First-principles data

Q: What does DFT (r2SCAN) give for HfMnSi (P-62m)?
A: The net magnetic moment μ is 0.88 μB/atom.